Simulation summary

Compound & Space group & Case & Theory & Remark & Result \\
\hline
Bi12GeO20 & I23 & Ge-site vanadium & r²SCAN with HSE06 band edges & further charges may be stable & emission width at 300 K (hole capture at charge 0) 0.61 eV \\
Ga2CaS4 & Fddd & S self-interstitial & DFT-HSE06 & - & transition level above valence band (+2/0) 0.83 eV; transition level below conduction band (+2/0) 3.12 eV; transition level above valence band (0/-2) 2.41 eV; transition level below conduction band (0/-2) 1.54 eV \\
α-AgI3O8 & - & Ag-site vacancy, 2a (0, 0, 0) & r²SCAN with HSE06 band edges & further charges may be stable & transition level above valence band (0/-1) 0.94 eV; transition level below conduction band (0/-1) 2.79 eV \\
Sr3LaC2N4F5 & Cm & vacancy-mediated F self-diffusion, ion charge: -1, path: the easiest & r²SCAN on a learned potential's paths & - & migration barrier 0.74 eV \\
GaIn2F5 & C2/c & F-site O, crystallographic site 4e, x/a = 0, y/b = 0.84, z/c = 0.25 & r²SCAN+rVV10 with HSE06 band edges & further charges may be stable & transition level above valence band (+1/-1) 0.90 eV; transition level below conduction band (+1/-1) 2.01 eV \\
K4P2S6·4H2O & P21/c & (010) facet, terminated by K over KS & DFT-r2SCAN & - & outer atoms move out from slab middle (K) -0.44 Å \\
WTa2Te6 & C2/m & - & r²SCAN+rVV10 & - & exfoliation energy 22.6 meV/Å²; exfoliation energy 86 meV/atom; exfoliation energy from a better stacking 22.8 meV/Å²; layer states at Fermi level 0.29 per eV per atom; layer band overlap 0.13 eV \\
CaFe2O(BO3)2 & R32 & (10-14) surface, ending in O over Fe, from the bulk band edges & DFT-HSE06 & - & ionization potential 8.1 eV \\
arsenopyrite-type FeSbS & - & S-site vacancy, at the allowed chemical potentials that minimize its formation energy & r²SCAN with HSE06 band edges & - & formation energy with Fermi level at valence band top (charge +1) 1.85 eV; formation energy with Fermi level at valence band top (charge 0) 2.48 eV; formation energy with Fermi level at valence band top (charge -1) 3.23 eV; formation energy with Fermi level at valence band top (charge -2) 4.38 eV \\
monoclinic Ga2O3 & - & O-site As, most favourable growth environment for this defect, position 4i, (x, y, z) = (0.5, 0, 0.76) & r²SCAN with HSE06 band edges & further charges may be stable & formation energy with Fermi level in mid gap 3.17 eV \\
bixbyite In2O3 & Ia-3 & pair made of In-site Si and an In-site vacancy & DFT-HSE06 & the host may rearrange around Si_In–v_In(+1) & transition level above valence band (+1/-2) 1.93 eV; transition level below conduction band (+1/-2) 0.67 eV \\
ordered ZnTe0.75Se0.25 & P-43m & Te on the Zn site & r²SCAN+rVV10 with HSE06 band edges & - & transition level above valence band (-1/-2) 1.48 eV; transition level below conduction band (-1/-2) 0.60 eV \\